When AuCrTe2 (Cm) (in the AgCrTe2 lattice) is calculated with r²SCAN, the nearest-neighbor distance averaged over all atoms is 2.710 Å and the average distance from the Au site to its 5 nearest neighbors is 2.902 Å.
When Hf3S5Te (P3m1) is calculated with r2SCAN+D3(BJ), the formation energy is -1.73 eV per atom.
We ran r2SCAN-L on AlAs2In3N2 (Pmm2) and found that its volume per atom is 19.9 A^3/atom.
When Al4GaZn3 (R-3m) is calculated with PBEsol+D3(BJ), the computed electronic band gap is 0.00 eV.
We ran LAK on AuIn4Pd (P4/mmm) and found that its N(E) within ~0.2 eV of E_F is 0.307 states/eV per atom.
When Hf2CrAg (P4/mmm) is calculated with MACE-MPA-0 (machine-learned potential), the volume per atom is 18.3 A^3/atom.
We ran r²SCAN on Al2Ca2Zn5 (P4/mmm) (in the Ca2Ag5Al2 lattice) (remark: doubtful) and found that its N(E) within ~0.2 eV of E_F is 0.378 states/eV per atom.
When a sheet of Ge2SSe3 is calculated with r²SCAN, the cell length a is 3.560 Å, the length of lattice vector b is 6.157 Å, the nearest-neighbor distance averaged over all atoms is 2.489 Å and the geometric thickness (center to center of the outermost atoms) is 3.008 Å.
When Bi3Cu2In (Amm2) is calculated with SOGGA (remark: doubtful: it includes the strain energy of another functional's geometry), the formation energy is 0.18 eV per atom.
When Ba3CaGe2O8 (P-3m1) is calculated with GGA-PBEsol (remark: without LO-TO splitting), the highest Γ-point phonon frequency is 831 cm^-1.
We ran r2SCAN+D3(BJ) on Cu6Ti5W (Cmmm) and found that its N(E) within ~0.4 eV of E_F is 0.925 states/eV per atom.
When F2OPu2S (P-4m2) (P-4m2 chemical order, 33% hetero-pairs) is calculated with HSE12, the magnetic moment is 1.67 μ_B/atom.